Computed values

r2SCAN+rVV10 with HSE06 band edges predicts that monoclinic ZrSe3(001) covered by TaN(10-11) (P-62m) (remark: this method failed a lab check: a barrier's change between two metals on one substrate) has an electron barrier of 0.16 eV and a hole barrier of 0.78 eV.
r2SCAN+rVV10 with HSE06 band edges predicts that the trigonal BiPO4(0001)/rhombohedral RbLuSe2(0001) heterojunction has a valence offset (film less substrate) of -2.73 eV.
r2SCAN+rVV10 gives cubic BaS(100) covered by cubic CrN(100) a work of separation of 0.70 J/m², a shortest distance across of 2.58 Å and an interface dipole of 0.95 eV.
DFT-HSE06 gives the tetragonal AlInAs2(100) [zincblende (110)]/tetragonal CdSnP2(110) heterojunction (remark: not checked against measurements) a valence offset (film less substrate) of 0.21 eV and a conduction offset (film less substrate) of 0.42 eV.
r2SCAN+rVV10 with dielectric-dependent hybrid r2SCAN band edges gives the tetragonal CuGaSe2(110)/B3 BeTe(110) heterojunction a valence offset (film less substrate) of 0.08 eV.
r2SCAN with HSE06 band edges gives Ti2AlC on 6H-SiC(0001) (remark: this method failed its lab check) an electron barrier of 0.76 eV and a hole barrier of 2.15 eV.
r2SCAN+rVV10 with HSE06 band edges gives the cubic Ge(100)/cubic ZnGa2O4(100) heterojunction a valence offset (film less substrate) of 3.62 eV and a conduction offset (film less substrate) of -0.12 eV.
r2SCAN+rVV10 predicts that Cmcm YGe(010) on P63/m Si3N4(10-10) (remark: this method failed a lab check: work of separation) has a work of separation of 2.46 J/m².